Crystal & Symmetry & System & Method & Remark & Formation enthalpy [eV per atom] & measured \\
\hline
alpha-GeSe & Pnma & - & PET-MAD-S 1.6 (machine-learned potential) & doubtful: it includes the strain energy of another functional's geometry & -0.2 & formation enthalpy = -50.3 kJ/mol, or -0.26066 eV/atom (298.15 K) \\
La2Mg7Cd & C222 & - & PET-MAD-S 1.6 (machine-learned potential) & doubtful: it relaxed to a cell whose proportions differ from the given one's by over 8% & 0.0 & - \\
Pt$_{3}$Se$_{4}$Te$_{2}$ & P3m1, trigonal & - & DFT-LDA & doubtful: it includes the strain energy of another functional's geometry & -0.4 & - \\
GaInMgO$_{4}$ & R3m, rhombohedral & - & DFT-LDA & doubtful: it includes the strain energy of another functional's geometry & -2.4 & - \\
ordered BiBr$_{1.5}$I$_{1.5}$ & Cm, monoclinic & - & r2SCAN+rVV10 & doubtful: it includes the strain energy of another functional's geometry & -0.9 & - \\
Ag$_{2}$Bi$_{2}$Cl$_{4}$STe & Amm2, orthorhombic & - & DFT-LDA & doubtful: it includes the strain energy of another functional's geometry & -0.7 & - \\
ordered CdS$_{0.5}$Se$_{0.5}$ & P3m1, trigonal & - & MACE-MPA-0 (machine-learned potential) & - & -0.6 & - \\
PbTe$_{2}$Zn & P6$_{3}$mc, hexagonal & - & DFT-LDA & - & -0.2 & - \\
Al$_{3}$As$_{2}$Sb & Imm2, orthorhombic & - & rSCAN & doubtful: it includes the strain energy of another functional's geometry & -0.5 & - \\
chromic bromide & - & 2D sheet & DFT (PBE) & doubtful: it includes the strain energy of another functional's geometry & -0.9 & - \\
N$_{5}$Ti$_{2}$VZr$_{2}$ & Imm2, orthorhombic & - & DFT (PBEsol) & - & -1.7 & - \\
Al$_{3}$BNP$_{3}$ & Amm2, orthorhombic & - & DFT (PBEsol) & - & -0.6 & - \\
Al$_{8}$CoCuPt$_{2}$ & Cmmm, orthorhombic & - & SCAN & doubtful: it includes the strain energy of another functional's geometry & -0.6 & - \\
Ga4Al3PAs6 & R3m & - & PET-OMat-S+D3(BJ) (machine-learned potential) & - & -0.4 & - \\
ordered BTa$_{0.5}$Nb$_{0.5}$O$_{4}$ & I$\bar{4}$m2, tetragonal & - & SCAN & doubtful: it includes the strain energy of another functional's geometry & -2.9 & - \\
NbS$_{4}$Se$_{2}$W$_{2}$ & Cm, monoclinic & - & PBE+D3(BJ) & - & -0.9 & - \\
brunogeierite (Fe$_{2}$GeO$_{4}$) & - & - & DFT (PBEsol) & - & -1.3 & - \\
AsAuCu$_{2}$Se$_{4}$ & P$\bar{4}$2m, tetragonal & - & PET-OMat-S (machine-learned potential) & - & -0.1 & - \\
Cl$_{2}$Hg$_{3}$O$_{2}$ & P2$_{1}$/c, monoclinic & - & PBE+D3 & doubtful: it includes the strain energy of another functional's geometry & -0.5 & - \\
Bi3SbTe6 & Cm & sheet, 1 layer & PBE+D3(BJ) & - & -0.1 & - \\
V₂W₂S₇Se & #6 & - & r2SCAN meta-GGA & doubtful: it includes the strain energy of another functional's geometry & -0.9 & - \\
aurous chloride & I4$_{1}$/amd, tetragonal & - & PBE+D3(BJ) & - & -0.2 & formation enthalpy = -35.2 kJ/mol (298 K) \\
LiP5 & Pna21 & - & PET-OMat-S (machine-learned potential) & - & -0.2 & - \\
MoReS$_{8}$Ta$_{2}$ & Cm, monoclinic & - & DFT-LDA & doubtful: it includes the strain energy of another functional's geometry & -1.1 & - \\
Al$_{2}$Cd & Immm, orthorhombic & - & DFT-LDA & doubtful: it includes the strain energy of another functional's geometry & 0.1 & - \\
AlGaO$_{3}$ & Cm, monoclinic & - & DFT (PBE) & doubtful: it includes the strain energy of another functional's geometry & -2.3 & - \\
Zr3NbTi4Si8 & Pmm2 & - & DFT (PBE) & - & -0.5 & - \\
galena (lead sulphide) & - & - & DFT-LDA & doubtful: it includes the strain energy of another functional's geometry & -0.6 & formation enthalpy = -100.4 kJ/mol, or -0.5203 eV/atom (298 K) \\
ordered BeSi$_{0.5}$Ge$_{0.5}$As$_{2}$ & I$\bar{4}$, tetragonal & - & PET-OMat-S (machine-learned potential) & - & -0.2 & - \\
Bi$_{4}$S$_{9}$Sb$_{2}$ & - & 2D sheet & DFT (PBEsol) & - & -0.3 & - \\
ordered Hf$_{0.5}$Ti$_{0.5}$VO$_{4}$ & C222, orthorhombic & - & PW91 & doubtful: it includes the strain energy of another functional's geometry & -2.8 & - \\
RuPtPd4Bi6 & R-3 & - & PET-OMat-S (machine-learned potential) & - & -0.2 & - \\